{"formula": "amorphous In-Ga oxide (In:Ga = 2:1)", "case": "O atom (bonded to 3 In and 1 Ga; 3.75 Å from the defect) at an O vacancy holding one H (charge -1; as H on metal; the missing O was bonded to 3 In and 1 Ga; nearest metals In at 1.9 Å, Ga at 2.1 Å, In at 2.1 Å, In at 2.6 Å and In at 3.3 Å)", "xc": "HSE06 on r2SCAN geometries", "remark": "such values missed their lab check; a learned potential made the glass; the structure isn't a minimum in HSE06; it may ionize in a larger cell; metals trap two of the electrons, and in HSE06 such forms are almost never as stable as charge +1", "¹⁷O quadrupole coupling constant (C_Q) [MHz]": 2.37}
{"formula": "amorphous In-Ga-Zn oxide (In:Ga:Zn = 3:1:2)", "case": "O atom (bonded to 2 In and 2 Zn; 2.61 Å from the defect) (the higher in coupling of 2 such) at interstitial H (charge -1; as H on metal; nearest metals In at 1.9 Å, In at 2.0 Å, Zn at 2.3 Å, Zn at 2.8 Å and In at 3.2 Å)", "xc": "HSE06 on r2SCAN geometries", "remark": "such values missed their lab check; a learned potential made the glass; usually not the lowest form at this charge", "¹⁷O quadrupole coupling constant (C_Q) [MHz]": 2.91}